Ti2N (P42/mnm), Ni migration by the vacancy mechanism, on Ti's site, paired with a vacancy of Ti / DFT (r2SCAN) / m_Ni at the TS 0.0 μ_B / transition-state relaxation volume -5.9 Å3 / shortest Ni-N interatomic distance at the saddle point 1.95 Å
TiSi2 (titanium disilicide) (Fddd), interstitial Ni (Ni_{i}) diffusion, c > b > a / DFT (r2SCAN) / m_Ni at the TS 0.0 μ_B / transition-state relaxation volume 17.4 Å3 / shortest Ni-Si interatomic distance at the saddle point 2.09 Å / shortest Ni-Ti interatomic distance at the saddle point 2.39 Å
Au (gold) (Fm-3m), Ni_Au at the (111) intrinsic stacking fault / DFT (r2SCAN) / local magnetic moment on Ni in the site adjacent to the fault plane 0.82 μ_B / μ(Ni) far from the fault 0.36 μ_B
Rh (elemental rhodium) (Fm-3m), nickel as a solute on the (111) face, surface: vicinal (332) (unreconstructed), step: B (close-packed, triangular microfacet), terrace width: 12.3 Å, line density: 1 Ni/8.0 Å of step, site: substitutional Ni_Rh (top layer, step foot) / RPBE on rescaled PBEsol geometries / μ(Ni) 0.1 μ_B
CuAl2 (copper dialuminide) (I4/mcm), Ni diffusing by the vacancy mechanism, replacing aluminum, with an aluminum-site vacancy as its partner / DFT (r2SCAN) / m_Ni at the TS 0.0 μ_B / transition-state relaxation volume -3.7 Å3 / shortest Ni-Al interatomic distance at the saddle point 2.27 Å / shortest Ni-Cu interatomic distance at the saddle point 2.46 Å